amorphous InGaZnO4 of low density (5.24 g/cm³), O atom (bonded to 2 Ga and 1 Zn at 1.82 to 1.97 Å), defect-free, quenched sample 8 by r²SCAN with semicore states (remark: such values missed their lab check; a learned potential made the glass) → nuclear quadrupole coupling constant C_Q of ¹⁷O 4.68 MHz